[CCSD(T)//PBE0-D3(BJ)] gas-phase reaction GaMe2(OiPr) + H2O → GaMe(OH)(OiPr) + CH4 (remark: not checked against measurements): ΔrH(298 K) = -71.0 kJ mol⁻¹
[PBE0-D3(BJ)] gas-phase reaction Si(OMe)4 + HF → SiF(OMe)3 + MeOH (remark: not checked against measurements): ΔrH(298 K) = -35.0 kJ mol⁻¹, entropy change of the reaction at 298 K and 1 bar = 26 J/(mol K)
[r²SCAN-D4//ωB97X-D3(BJ)] gas-phase abstraction Pt(acac)2 + H → Pt(CH3C(O)CHC(CH2)O)(acac) + H2, acac: acetylacetonate (remark: the same calculation in ωB97M-V missed its lab check on transition metals' reaction enthalpies): reaction enthalpy ΔH_r (298 K) = -60.1 kJ mol⁻¹
[CCSD(T)//PBE0-D3(BJ)] gas-phase reaction WCl4 + SiH4 → WHCl3 + SiH3Cl (remark: not checked against measurements): ΔrH(298 K) = 18.4 kJ mol⁻¹
[ωB97M-V//ωB97X-D3(BJ)] the gas-phase oxygen transfer Ir(acac)(CO)2 + N2O → IrO(acac)(CO)2 + N2, acac: acetylacetonate (remark: this method missed its lab check on transition metals' reaction enthalpies): reaction enthalpy ΔH_r (298 K) = 15.5 kJ mol⁻¹, Gibbs free energy of reaction at 100 °C and 1 bar = 11.0 kJ mol⁻¹, Gibbs free energy of reaction at 200 °C and 1 bar = 9.9 kJ mol⁻¹, Gibbs free energy of reaction at 300 °C and 1 bar = 8.8 kJ mol⁻¹, Gibbs free energy of reaction at 400 °C and 1 bar = 7.6 kJ mol⁻¹
[ωB97M-V//PBE0-D3(BJ)] the gas-phase reaction BiH2(iPr) → BiH3 + propene (remark: not checked against measurements): ΔrH(298 K) = 86.0 kJ mol⁻¹, ΔG (298 K, 1 bar) = 41 kJ mol⁻¹, ΔG (500 K, 1 bar) = 10 kJ mol⁻¹, ΔG (700 K, 1 bar) = -21 kJ mol⁻¹
[ωB97M-V//ωB97X-D3(BJ) (ωB97X-V for some structures)] gas-phase oxidative addition Ru(PhEt) + CH3OH → RuH(CH3O)(PhEt), PhEt: ethylbenzene (remark: this method missed its lab check on transition metals' reaction enthalpies): reaction enthalpy ΔH_r (298 K) = -150.3 kJ mol⁻¹, Gibbs free energy of reaction at 100 °C and 1 bar = -83.3 kJ mol⁻¹, Gibbs free energy of reaction at 200 °C and 1 bar = -64.6 kJ mol⁻¹, Gibbs free energy of reaction at 300 °C and 1 bar = -46.0 kJ mol⁻¹, Gibbs free energy of reaction at 400 °C and 1 bar = -27.4 kJ mol⁻¹
[CCSD(T)//PBE0-D3(BJ)] the gas-phase reaction Al(CH3CH(CH3)O)(C2H5)2 → Al(CH3CH(CH3)O)(C2H5)(CH2) + CH3 (remark: not checked against measurements): heat of reaction, ΔH, at 298 K = 338.6 kJ mol⁻¹
[PW6B95-D3(BJ)//ωB97X-D3(BJ)] gas-phase ligand-exchange reaction ZnCl2 + BH3 → ZnHCl + BH2Cl (remark: not checked against measurements): reaction enthalpy ΔH_r (298 K) = 9.5 kJ mol⁻¹
[PBE0-D3(BJ)] gas-phase reaction GaH2(NMe2) → GaH3 + MeN=CH2 (remark: not checked against measurements): ΔrH(298 K) = 156.4 kJ mol⁻¹, entropy change of the reaction at 298 K and 1 bar = 155 J/(mol K)
[ωB97M(2)//PBE0-D3(BJ)] gas-phase reaction GaMe2(StBu) → GaMe2(SH) + Me2C=CH2 (remark: not checked against measurements): ΔrH(298 K) = 69.5 kJ mol⁻¹
[r²SCAN+rVV10//PBE0-D3(BJ)] gas-phase reaction CH3F → CH3 + F (remark: not checked against measurements): heat of reaction, ΔH, at 298 K = 445.0 kJ mol⁻¹
[ωB97M-V//PBE0-D3(BJ)] gas-phase reaction TeH(hmds) → Te + SiMe3(NHSiMe3), hmds: bis(trimethylsilyl)amido (remark: not checked against measurements; spin-orbit coupling is treated only roughly): ΔrH(298 K) = 41.3 kJ mol⁻¹, ΔG (298 K, 1 bar) = 2 kJ mol⁻¹, ΔG (500 K, 1 bar) = -26 kJ mol⁻¹, ΔG (700 K, 1 bar) = -53 kJ mol⁻¹
[r²SCAN-D4//ωB97X-D3(BJ)] protonolysis reaction Pt(CH2CHCH2)2(g) + HCOOH(g) → Pt(CH2CHCH2)(HCOO)(g) + CH3CHCH2(g) (remark: the same calculation in ωB97M-V missed its lab check on transition metals' reaction enthalpies): reaction enthalpy ΔH_r (298 K) = -7.4 kJ mol⁻¹
[CCSD(T)//ωB97X-D3(BJ)] the gas-phase oxidative addition MoBr4 + H2 → MoH2Br4 (remark: the same calculation in ωB97M-V missed its lab check on transition metals' reaction enthalpies): reaction enthalpy ΔH_r (298 K) = 126.4 kJ mol⁻¹
[ωB97M(2)//PBE0-D3(BJ)] gas-phase reaction Te(NEt2)2 + NH3 → Te(NH2)(NEt2) + HNEt2 (remark: not checked against measurements): ΔrH(298 K) = 9.1 kJ mol⁻¹
[ωB97M-V//ωB97X-D3(BJ)] gas-phase ligand-exchange reaction NbF5 + SiH2Cl2 → NbClF4 + SiH2ClF (remark: not checked against measurements): reaction enthalpy ΔH_r (298 K) = -13.1 kJ mol⁻¹, Gibbs free energy of reaction at 100 °C and 1 bar = -17.8 kJ mol⁻¹, Gibbs free energy of reaction at 200 °C and 1 bar = -19.0 kJ mol⁻¹, Gibbs free energy of reaction at 300 °C and 1 bar = -20.0 kJ mol⁻¹, Gibbs free energy of reaction at 400 °C and 1 bar = -21.1 kJ mol⁻¹
[CCSD(T)//ωB97X-D3(BJ)] the gas-phase protolysis CuCl + HCOOH → Cu(HCOO) + HCl (remark: the same calculation in ωB97M-V missed its lab check on transition metals' reaction enthalpies): reaction enthalpy ΔH_r (298 K) = 35.4 kJ mol⁻¹
[r²SCAN-D4//ωB97X-D3(BJ)] gas-phase reaction Mo(CO)5 + SiF(OH)(OSiH3)2 → MoH(OSiF(OSiH3)2)(CO)5, second reactant: a molecular model of a silanol beside a fluoride; surface modeled: silica (remark: not checked against measurements; the product's new H bridges the metal and a ligand's carbon): reaction enthalpy ΔH_r (298 K) = 11.4 kJ mol⁻¹
[r²SCAN+rVV10//PBE0-D3(BJ)] gas-phase reaction AlHI2 → AlHI + I (remark: not checked against measurements): heat of reaction, ΔH, at 298 K = 327.0 kJ mol⁻¹
[PBE0-D3(BJ)//ωB97X-D3(BJ)] the gas-phase oxidative addition PtCl2(CO) + HCl → PtHCl3(CO) (remark: the same calculation in ωB97M-V missed its lab check on transition metals' reaction enthalpies): reaction enthalpy ΔH_r (298 K) = 0.2 kJ mol⁻¹
[RPBE//PBE0-D3(BJ)] gas-phase reaction BH2N(C(CH3)(NCH3))(CH3) → BH2N(C(CH3)(N))(CH3) + CH3 (remark: not checked against measurements): heat of reaction, ΔH, at 298 K = 293.4 kJ mol⁻¹
[ωB97M(2)//PBE0-D3(BJ)] gas-phase reaction CH3C(CH3)O → CH3C(CH2)O + H (remark: not checked against measurements): heat of reaction, ΔH, at 298 K = 405.4 kJ mol⁻¹
[ωB97M(2)//PBE0-D3(BJ)] gas-phase reaction TiCp(NMe2)3 + H2 → TiCpH(NMe2)2 + HNMe2 (remark: not checked against measurements): ΔrH(298 K) = 71.4 kJ mol⁻¹
[ωB97M-V//PBE0-D3(BJ)] gas-phase reaction Al(acac)I2 → Al(CH3C(O)CHC(CH2)O)I + HI, acac: acetylacetonate (remark: not checked against measurements): heat of reaction, ΔH, at 298 K = 275.4 kJ mol⁻¹
[PBE0-D3(BJ)] the gas-phase reaction ZrBr4 + H2O → ZrBr3(OH) + HBr (remark: not checked against measurements): ΔrH(298 K) = 19.1 kJ mol⁻¹, entropy change of the reaction at 298 K and 1 bar = 22 J/(mol K)
[r²SCAN-D4//ωB97X-D3(BJ)] gas-phase ligand-exchange reaction RuOF4 + BH3 → RuH(O)F3 + BH2F (remark: not checked against measurements; a species has a lower, rearranged form): reaction enthalpy ΔH_r (298 K) = -162.4 kJ mol⁻¹
[ωB97M-V//ωB97X-D3(BJ)] gas-phase oxidative addition WCp2 + HCl → WHCp2Cl (remark: this method missed its lab check on transition metals' reaction enthalpies; strong spin-orbit coupling is left out): reaction enthalpy ΔH_r (298 K) = -217.5 kJ mol⁻¹, Gibbs free energy of reaction at 100 °C and 1 bar = -154.0 kJ mol⁻¹, Gibbs free energy of reaction at 200 °C and 1 bar = -137.2 kJ mol⁻¹, Gibbs free energy of reaction at 300 °C and 1 bar = -120.4 kJ mol⁻¹, Gibbs free energy of reaction at 400 °C and 1 bar = -103.7 kJ mol⁻¹
[RPBE//PBE0-D3(BJ)] gas-phase reaction IrCp(CO)2 → IrCp(CO) + CO (remark: not checked against measurements; a ground state's spin is unsure): heat of reaction, ΔH, at 298 K = 269.0 kJ mol⁻¹
[r²SCAN-D4//ωB97X-D3(BJ)] gas-phase silylation Rh(C2H4)2Cp + SiH4 → Rh(C2H4)2(SiH3) + CpH (remark: not checked against measurements): reaction enthalpy ΔH_r (298 K) = 98.6 kJ mol⁻¹
[r²SCAN-D4//ωB97X-D3(BJ)] gas-phase protolysis IrCp(CO)2 + CH3OH → Ir(CH3O)(CO)2 + CpH (remark: the same calculation in ωB97M-V missed its lab check on transition metals' reaction enthalpies): reaction enthalpy ΔH_r (298 K) = 134.2 kJ mol⁻¹
[ωB97M(2)//PBE0-D3(BJ)] gas-phase reaction Al(CH3CH(CH2)CH3)2(N(CH3)2) → Al(CH3CH(CH2)CH3)2 + N(CH3)2 (remark: not checked against measurements): heat of reaction, ΔH, at 298 K = 404.6 kJ mol⁻¹